DFT results

rhombohedral Ga4Mn3(10-11) slab (R-3m), 7.1-Å-thick slab / HISS / density of states within about 0.2 eV of the Fermi level 0.238 states/eV per atom / spin polarisation near the Fermi level -6.40 % / largest spin moment on one atom 4.283 μB
ZnZrSc2, thin film exposing the (110) face, film thickness ~9 Å, plane indexed on the ordered lattice, Al replacing the outermost Sc atoms / r²SCAN (remark: doubtful) / density of states within about 0.2 eV of the Fermi level 0.581 states/eV per atom
hexagonal Cr2W(10-10) slab (P6_3/mmc), 12.4-Å-thick slab / HISS / density of states within about 0.2 eV of the Fermi level 0.538 states/eV per atom
hexagonal Al3PdIr2Zr3(10-10) slab (P-62m), 18.5-Å-thick slab / HISS / density of states within about 0.2 eV of the Fermi level 0.421 states/eV per atom
MgNb2Ir3 (P4/mmm) / PBEsol / density of states within about 0.2 eV of the Fermi level 0.785 states/eV per atom / shear modulus (Hill average) 91.97 GPa / Young's modulus (Hill average) 240.5 GPa / elastic constant C11 325.2 GPa / elastic constant C12 151.3 GPa / elastic constant C13 162.0 GPa
CaCo2P2 (P4/nmm) / HSE06 / density of states within about 0.2 eV of the Fermi level 0.280 states/eV per atom
tetragonal Ga3Ti2 (P4/m) / vdW-DF3-opt1 / density of states within about 0.2 eV of the Fermi level 0.549 states/eV per atom
hexagonal CaSr3Ba3(0001) slab (P6_3/m), 3.4-Å-thick slab / r²SCAN / density of states within about 0.2 eV of the Fermi level 2.204 states/eV per atom
trigonal Sn6Au3Pd (P3m1) / optPBE-vdW / density of states within about 0.2 eV of the Fermi level 0.433 states/eV per atom
monoclinic V2PdS2Se4 (C2/m), atomically thin sheet, 1L / LDA / density of states within about 0.2 eV of the Fermi level 0.273 states/eV per atom
tetragonal Ru3WTi4 (P4/mmm) / SG4 / density of states within about 0.2 eV of the Fermi level 0.532 states/eV per atom
tetragonal W3V4(001) slab (I4/mmm), 10.6-Å-thick slab / r²SCAN / density of states within about 0.2 eV of the Fermi level 1.210 states/eV per atom